DFT results

At the DFT-HSE06 level, a substitutional fluorine impurity at the oxygen site adjacent to a substitutional yttrium impurity at the aluminum site (F_O–Y_Al) in alpha-Al2O3 (charge 0, spin 1/2, about C1 symmetry, nucleus: O with 4 Al at 1.87 to 2.07 Å, 2.97 Å from the atom with the most spin) (remark: this charge is never the stable one) shows an atomic p spin population ρp (PAW sphere) of 0.020 electrons.
At the DFT-HSE06 level, a substitutional iridium impurity at the zirconium site (Ir_Zr) in monoclinic ZrO2 (charge +3, spin 2, about C1 symmetry, nucleus: O with 3 Zr at 2.17 to 2.24 Å, 2.92 Å from the atom with the most spin) shows an atomic p spin population ρp (PAW sphere) of 0.661 electrons.
At the DFT-HSE06 level, Cr on B's site in BN (F-43m) (charge -2, spin 5/2, about Td symmetry, nucleus: N with 4 B at 1.55 to 1.59 Å, 3.0 Å from the atom with the most spin, mean of 12 alike) shows an atomic p spin population ρp (PAW sphere) of 0.004 electrons.
At the DFT-HSE06 level, a substitutional magnesium impurity at the hafnium site (Mg_Hf) in ferroelectric orthorhombic HfO2 (charge -1, spin 1/2, about C1 symmetry, nucleus: O with 1 Mg at 2.11 Å and 2 Hf at 2.24 to 2.26 Å, with the most spin) (remark: this charge is never the stable one; the electron may be partly the host's own) shows an atomic p spin population ρp (PAW sphere) of 0.680 electrons.
According to DFT-HSE06, Mg on Al's site next to Sc on Al's site in wurtzite AlN (P63mc) (charge 0, spin 1/2, about Cs symmetry, nucleus: N with 3 Al at 1.90 to 1.91 Å and 1 Mg at 2.21 Å, with the most spin) has an atomic p spin population ρp (PAW sphere) of 0.427 electrons.
According to DFT-HSE06, a substitutional fluorine impurity at the oxygen site adjacent to an oxygen-on-nitrogen antisite (F_O–O_N) in sinoite (Si2N2O) (charge +1, spin 1/2, about C1 symmetry, nucleus: N with 3 Si at 1.71 to 1.74 Å, 1.71 Å from the atom with the most spin) (remark: this charge is never the stable one) has an atomic p spin population ρp (PAW sphere) of 0.026 electrons.